1. surface reaction CCHC(C)CHO(ads) + O(ads) → CCHC(C)CO(ads) + OH(ads) on Ru(10-11): optB88-vdW//rev-vdW-DF2 (remark: the same calculation in rev-vdW-DF2 missed its lab check) activation barrier from the separately adsorbed reactants 1.66 eV